Simulation summary

Formula, Symmetry, Theory, ΔEf [eV per atom]
Ca8Mg2Rh, C2/m, DFT-PBEsol, -0.09
Nb8MnReMo2, C2/m, PET-OMat-S (machine-learned potential), -0.11
Zr6RuSi2, P-62m, hybrid DFT (HSE06), -0.63
CaMgGe, P4/nmm, DFT-PBEsol, -0.57